Computed values

With r2SCAN, we obtain for the cubic V-Mn-Fe-Al compound VMnFeAl(110) surface (#216) (thickness t = 8.0 Å) (remark: doubtful) a mean distance to the nearest neighbour of 2.465 Å, a distance between the film's outermost nuclei of 6.746 Å and a shortest distance between two atoms of 2.443 Å.
Calculations on the AlB2-type HfB2(10-11) surface (thickness t = 10.6 Å) with r2SCAN yield a mean distance to the nearest neighbour of 2.007 Å, a distance between the film's outermost nuclei of 9.063 Å and a shortest distance between two atoms of 1.766 Å.
Calculations on the (100) surface of RhCu3 (I4/mmm) (5.5 Å film) with r2SCAN yield a mean distance to the nearest neighbour of 2.529 Å, a distance between the film's outermost nuclei of 3.736 Å and a shortest distance between two atoms of 2.509 Å.
Calculations on the tetragonal ZnLiPO4(100) surface (#82) (thickness t = 11.8 Å) with HSE06 yield a mean distance to the nearest neighbour of 1.643 Å, a distance between the film's outermost nuclei of 11.28 Å and a shortest distance between two atoms of 1.487 Å.
Calculations on the tetragonal Ta-Pd compound TaPd(100) surface (#129) (thickness t = 6.6 Å) with r2SCAN yield a mean distance to the nearest neighbour of 2.654 Å, a distance between the film's outermost nuclei of 4.993 Å and a shortest distance between two atoms of 2.642 Å.
With r2SCAN, we obtain for the tetragonal Ru-Ir compound RuIr3(110) surface (#123) (thickness t = 5.7 Å) a mean distance to the nearest neighbour of 2.627 Å, a distance between the film's outermost nuclei of 3.669 Å and a shortest distance between two atoms of 2.600 Å.
With r2SCAN, we obtain for a (10-10) slab of kotulskite (PdTe) (thickness t = 7.2 Å) a mean distance to the nearest neighbour of 2.734 Å, a distance between the film's outermost nuclei of 5.768 Å and a shortest distance between two atoms of 2.717 Å.
Calculations on the hexagonal Ba-Au-Sn compound BaAuSn(11-20) surface (#194) (thickness t = 7.0 Å) with r2SCAN yield a mean distance to the nearest neighbour of 2.955 Å, a distance between the film's outermost nuclei of 4.980 Å and a shortest distance between two atoms of 2.668 Å.
Calculations on the monoclinic Ru-Ir-Co compound RuIr2Co(010) surface (#8) (thickness t = 6.7 Å) with PBEsol yield a mean distance to the nearest neighbour of 2.517 Å, a distance between the film's outermost nuclei of 5.155 Å and a shortest distance between two atoms of 2.439 Å.
With HSE06, we obtain for the orthorhombic SnPb2SSe2(100) surface (#44) (thickness t = 4.2 Å) a mean distance to the nearest neighbour of 2.714 Å, a distance between the film's outermost nuclei of 2.086 Å and a shortest distance between two atoms of 2.595 Å.
Calculations on the hexagonal Sr-Hg-Pb compound SrHgPb(11-20) surface (#186) (thickness t = 7.5 Å) with r2SCAN yield a mean distance to the nearest neighbour of 3.118 Å, a distance between the film's outermost nuclei of 5.754 Å and a shortest distance between two atoms of 2.972 Å.
With PBEsol, we obtain for a (0001) film of Au2In3 (about 13 Å thick, with Sn for the outermost In) a mean distance to the nearest neighbour of 2.762 Å, a height between the outermost atoms of 11.01 Å and a distance from a replaced site to the nearest atom of the rest of the film of 2.696 Å.
With PBEsol, we obtain for a (101) film of Ta3B2 (about 9 Å thick, with V for the outermost Ta) a mean distance to the nearest neighbour of 2.164 Å, a height between the outermost atoms of 7.609 Å and a distance from a replaced site to the nearest atom of the rest of the film of 2.184 Å.
Calculations on a nanosheet of rhombohedral CrS2 (chromium sulfide) (#160) (1-layer) with r²SCAN+D3(BJ) yield a mean distance to the nearest neighbour of 2.276 Å, a height between the outermost atoms of 2.913 Å and a lattice constant a of 3.030 Å.
Calculations on a slab cut parallel to the (110) plane of Pd-Au-In compound PdAuIn2 (thickness ~12 Å, Sb replacing the outermost In atoms) with PBEsol yield a mean distance to the nearest neighbour of 2.808 Å, a height between the outermost atoms of 9.817 Å and a distance from a replaced site to the nearest atom of the rest of the film of 2.856 Å.
Calculations on the (10-10) surface of Ti6In2O (P-3m1) (10.2 Å film) with r2SCAN yield a mean distance to the nearest neighbour of 2.277 Å, a distance between the film's outermost nuclei of 8.666 Å and a shortest distance between two atoms of 2.033 Å.